Calculated properties

formula & symmetry & case & method & result \\
\hline
LiSc2Ga2 & P4/mbm & Hf substituting for Sc, 1 in 12 & DFT-PBE & N(E) within ~0.4 eV of E$_{F}$ 0.725 states/eV per atom \\
alpha-ZrSi & Pnma & neutral C interstitial, 32-atom cell & DFT (LDA) & N(E) within ~0.4 eV of E$_{F}$ 0.330 states/eV per atom \\
TiTaB$_{4}$ & No. 191 & - & DFT-r2SCAN & N(E) within ~0.4 eV of E$_{F}$ 0.233 states/eV per atom \\
Hf2ZrTiN4 & I4/mmm & - & DFT-PBE & N(E) within ~0.4 eV of E$_{F}$ 0.370 states/eV per atom \\
TiCrN$_{2}$ & No. 166 & W-for-Ti substitution (WTi), 1 in 7 & DFT-PBEsol & N(E) within ~0.4 eV of E$_{F}$ 0.428 states/eV per atom; spin polarisation in the vicinity of the Fermi level -12.84 %; total spin moment m$_{s}$ of the cell 12.9 Bohr magnetons; max. atomic spin moment m$_{s}$ 1.861 Bohr magnetons \\
C15 W$_{2}$Hf & - & - & DFT-PBE & N(E) within ~0.4 eV of E$_{F}$ 0.456 states/eV per atom \\
Al$_{2}$Ir & No. 123 & Fe-for-Al substitution (FeAl), 1 in 16 & DFT-PBE & N(E) within ~0.4 eV of E$_{F}$ 0.368 states/eV per atom; spin polarisation in the vicinity of the Fermi level -12.99 %; total spin moment m$_{s}$ of the cell 2.842 Bohr magnetons; max. atomic spin moment m$_{s}$ 2.739 Bohr magnetons \\
TiPt3 & Cmmm & Zr substituting for Ti, under -0.5% of biaxial strain in the (110) plane, 25% Zr & DFT-r2SCAN & N(E) within ~0.4 eV of E$_{F}$ 0.415 states/eV per atom \\